Simulation summary

According to r2SCAN0, SbGaO2Se [P4mm, no. 99] ((001) biaxial strain, ε = -0.75%) has a threshold energy for strong absorption (10 per micrometer) of 3.901 eV, an optical reflectivity at a wavelength of 589 nm of 20.74 %, a refractive index n (λ = 589 nm) of 2.672, an extinction coefficient at 589 nm of 0.000, a refractive index n (λ = 193 nm) of 2.600 and an extinction coefficient at 193 nm of 1.753.

According to r2SCAN+D3(BJ), AlNbF8 [Amm2, no. 38] has a threshold energy for strong absorption (10 per micrometer) of 6.314 eV, an optical reflectivity at a wavelength of 589 nm of 4.888 %, a refractive index n (λ = 589 nm) of 1.568, an extinction coefficient at 589 nm of 0.000, a refractive index n (λ = 193 nm) of 2.137 and an extinction coefficient at 193 nm of 0.219.

According to SOGGA, ordered Mg0.5Cd0.5Te [Amm2, no. 38] (under uniaxial strain of +1% in the [010] direction) has a threshold energy for strong absorption (10 per micrometer) of 2.501 eV, an optical reflectivity at a wavelength of 589 nm of 27.43 %, a refractive index n (λ = 589 nm) of 3.188, an extinction coefficient at 589 nm of 0.183, a refractive index n (λ = 193 nm) of 1.131 and an extinction coefficient at 193 nm of 2.452.

At the AM05 level, NaYSSe [R3m, no. 160] shows a threshold energy for strong absorption (10 per micrometer) of 2.843 eV, an optical reflectivity at a wavelength of 589 nm of 22.99 %, a refractive index n (λ = 589 nm) of 2.842, an extinction coefficient at 589 nm of 0.000, a refractive index n (λ = 193 nm) of 2.255 and an extinction coefficient at 193 nm of 2.043.